Calculated properties

ordered Ga₀.₂₅Al₀.₇₅Sb (space group P4̄m2, tetragonal) by DFT-LDA -> mean atomic volume 28.6 Å³ per atom
Sb₄Al₂N₃As₃ (space group P3m1, trigonal), keeping the In₄Al₂N₃As₃ lattice by GGA-PBEsol -> calculated VBM–CBM gap 0.00 eV
LaGdO₂Te (space group P3m1, trigonal) by HSE06 hybrid DFT -> maximum spin magnetic moment on a single atom 6.859 μ_B
YAP (yttrium monoaluminate), uniaxial [001] strain of +1% by PET-OMat-S (machine-learned potential) -> total energy per atom referenced to zero strain 0.935 meV/atom, uniaxial stress (+ tensile, − compressive) 2.863 GPa
MgZnW₂O₈ (space group P2, monoclinic), (001) in-plane biaxial strain of +1% by HSE06 hybrid DFT -> calculated min. direct gap 4.345 eV
NiAs-type palladium monoantimonide, P63/mmc starting geometry by GGA-PBEsol -> incompressibility 122 GPa
zirconium(IV) molybdate (space group P3̄m1, trigonal), (0001) biaxial strain, ε∥ = +1.5%, ε⊥ = 0 by PBE+D3(BJ) -> average distance from each atom to its closest neighbor 1.796 Å, minimum first-shell distance around Zr 2.098 Å, d_max from Zr to its first coordination shell 2.098 Å
erbium orthoniobate (space group I4̄m2, tetragonal), (001) in-plane biaxial strain of +2% by HSE06 hybrid DFT -> maximum spin magnetic moment on a single atom 2.957 μ_B